First-principles data

We ran r2SCAN on the (211) surface plane of CuGaTi2 (space group No. 123) and found that its work function is 3.97 eV. When the (10-10) surface plane of SSc4Se3 (space group No. 164) is calculated with r2SCAN, the work function is 3.24 eV. We ran r2SCAN on the (110) surface of Ca13Al14 (space group C2/m) and found that its work function is 2.83 eV. When the (100) surface plane of AgIn5O8 (space group No. 216) is calculated with r2SCAN+rVV10, the work function is 4.69 eV. When the (001) surface plane of HfMoSi (space group No. 62) is calculated with r2SCAN, the work function is 4.30 eV. When the (001) surface plane of N4TaTi4 (space group No. 87) is calculated with LDA, the work function is 3.34 eV. We ran r2SCAN on the (001) surface plane of Mg2Rh (space group No. 139) and found that its work function is 3.16 eV. We ran r2SCAN on the (10-11) surface plane of Al2Ba2Mg15 (space group No. 166) and found that its work function is 3.28 eV. When the (114) surface of Ba2Rh2Pb (space group Immm) is calculated with r2SCAN, the work function is 2.19 eV. When the (0001) surface plane of HfN2Th (space group No. 166) is calculated with r2SCAN, the work function is 3.14 eV. We ran r2SCAN+rVV10 on the (001) surface plane of Bi3Hf4Te (space group No. 59) and found that its work function is 4.42 eV. When the (110) surface of Rh2NbIn (space group I4/mmm) is calculated with r2SCAN+rVV10, the work function is 4.40 eV. When the (101) surface plane of FeNdRu (space group No. 74) is calculated with r2SCAN+rVV10, the work function is 2.80 eV. We ran r2SCAN+rVV10 on the (14-50) surface plane of Pd4Th3 (space group No. 148) and found that its work function is 3.49 eV. We ran r2SCAN on the (101) surface plane of HfMoNb2 (space group No. 71) and found that its work function is 3.71 eV. We ran r2SCAN+rVV10 on the (111) surface plane of PbTe2 (space group No. 140) and found that its work function is 4.92 eV. We ran r2SCAN on the (11-20) surface plane of AuNiSn2 (space group No. 164) (spin polarization neglected) and found that its work function is 4.64 eV. We ran r2SCAN+rVV10 on the (01-15) surface plane of Ca2GePd3 (space group No. 166) and found that its work function is 3.38 eV. When the (11-20) surface plane of CaPt5 (space group No. 191) is calculated with r2SCAN, the work function is 4.69 eV. We ran r2SCAN+rVV10 on the (101) surface plane of Ag2Ca3Cu (space group No. 62) and found that its work function is 2.86 eV. When the (111) surface plane of PZr3 (space group No. 86) is calculated with r2SCAN, the work function is 3.59 eV. We ran r2SCAN on the (110) surface plane of FeGeV2 (space group No. 40) and found that its work function is 4.14 eV. We ran r2SCAN on the (111) surface plane of Ag6GaZn (space group No. 123) and found that its work function is 4.33 eV. We ran r2SCAN+rVV10 on the (331) surface of Au2TiAl (space group Fm-3m) and found that its work function is 4.60 eV. We ran r2SCAN+rVV10 on the (0001) surface plane of In3N2Sc9 (space group No. 164) and found that its work function is 3.93 eV. When the (101) surface plane of L10 GaTi (space group No. 123) is calculated with LDA, the work function is 4.56 eV. When the (3-2-12) surface plane of Nb8Rh (space group No. 148) is calculated with r2SCAN, the work function is 3.75 eV. We ran r2SCAN+rVV10 on the (100) surface plane of rock-salt neodymium monoselenide (space group No. 225) and found that its work function is 2.68 eV. We ran r2SCAN on the (001) surface plane of AsGePa (space group No. 139) and found that its work function is 4.74 eV. When the (114) surface plane of CuPt2Ti (space group No. 139) is calculated with r2SCAN+rVV10, the work function is 4.53 eV. We ran r2SCAN on the (221) surface plane of Al3Zn (space group No. 221) and found that its work function is 4.09 eV. When the (110) surface plane of BFe6Ga2 (space group No. 225) is calculated with r2SCAN, the work function is 4.39 eV.